NdP (001) (Fm-3m), t_film = 11.5 Å | r²SCAN (remark: doubtful: the cell isn't fully relaxed) | CBM depth below vacuum 3.91 eV
KN3 (11-20) (R-3m), t_film = 4.1 Å | HSE | CBM depth below vacuum 0.95 eV
Sr2Bi2O2Te3 (010) (C2/m), t_film = 8.5 Å | WC | CBM depth below vacuum 3.30 eV
KMoPO5Cl (P4/nmm), (100) surface, 6.4 Å film | r²SCAN+SOC | CBM depth below vacuum 3.55 eV
AgSbS (100) (Pnma), t_film = 12.3 Å | DFT-LDA | CBM depth below vacuum 4.60 eV
Al3BP3As (010) (Pmm2), t_film = 9.3 Å | DFT-LDA | CBM depth below vacuum 5.15 eV
Cu2InAlS4 (100) (I-42m), t_film = 13.5 Å | HSE | CBM depth below vacuum 3.74 eV
MnNiF6 (11-20) (R-3), t_film = 4.9 Å | r²SCAN+rVV10 | CBM depth below vacuum 7.98 eV
CuFe2S3 (010) (Pnma), t_film = 4.8 Å | HSE (remark: doubtful) | CBM depth below vacuum 5.04 eV
KHI2 (100) (I4/mcm), t_film = 11.8 Å | HSE12s | CBM depth below vacuum 1.87 eV
CdSn3Se4 (10-10) (R-3m), t_film = 4.8 Å | r²SCAN (remark: doubtful: the cells may differ in a second way, such as a distortion that only some of them made, so their differences needn't come from the stated change) | CBM depth below vacuum 3.97 eV
Ga6Te5Se, sheet | HSE (remark: doubtful) | CBM depth below vacuum 3.33 eV
CoGeO3 (C2/c), (001) surface, 7.4 Å film | r²SCAN | CBM depth below vacuum 4.87 eV
NaSO2Br (010) (P21/m), t_film = 11.0 Å | HSE | CBM depth below vacuum 4.44 eV
CsAuTe (001) (Pmma), t_film = 21.8 Å | EV93 | CBM depth below vacuum 1.45 eV
α-PbO2-type MgF2 (010), t_film = 8.3 Å | HSE | CBM depth below vacuum 1.61 eV
RbKZn2P2 (11-20) (P-3m1), t_film = 8.1 Å | GGA-PBEsol | CBM depth below vacuum 2.29 eV
ordered Mg0.5Zn0.5Te (110) (I-42d), t_film = 11.1 Å | r²SCAN | CBM depth below vacuum 3.18 eV
InGaSeTe (P63mc), sheet, 3 layers | DFT-LDA (remark: doubtful) | CBM depth below vacuum 5.20 eV
RbCoBiCl6 (P312), (11-20) surface, 13.4 Å film | GGA-PBEsol (remark: doubtful: the cell isn't fully relaxed) | CBM depth below vacuum 5.21 eV
Pb4SnSeTe4 (I4mm), (110) surface, 6.4 Å film | r²SCAN | CBM depth below vacuum 3.30 eV
Mg2Pb2Se3Te (P1), (010) surface, 10.4 Å film | MS1 (remark: doubtful: the cell's symmetry or starting geometry may have kept it from a lower structure) | CBM depth below vacuum 3.66 eV
BeCd2O3 (110) (Cmc21), t_film = 15.0 Å | SG4 | CBM depth below vacuum 4.79 eV
Na2CdSTe (11-20) (P3m1), t_film = 11.4 Å | MS-PBEl | CBM depth below vacuum 2.70 eV
Sn2PtSe6 (P-31m), sheet, 4-layer slab | DFT-LDA | CBM depth below vacuum 5.00 eV
K2CdCl4 (C2/m), (100) surface, 17.2 Å film | r²SCAN+D3(BJ) | CBM depth below vacuum 1.98 eV
K2MnCl4Br2 (101) (I4/mmm), t_film = 22.6 Å | r²SCAN+rVV10 | CBM depth below vacuum 5.73 eV
MgAuP (11-20) (P3m1), t_film = 10.3 Å | vdW-DF3-opt1 | CBM depth below vacuum 4.74 eV
TlCdSbBr6 (11-20) (P312), t_film = 7.1 Å | HLE16 | CBM depth below vacuum 5.05 eV
RbK2Bi (11-20) (P-6m2), t_film = 12.4 Å | HISS+SOC | CBM depth below vacuum 2.27 eV
BaMgS2 (Pmmn), (001) surface, 9.4 Å film | WC | CBM depth below vacuum 2.25 eV
SrO2, (100) film, with a thickness of about 10 Å | HISS | CBM depth below vacuum 1.01 eV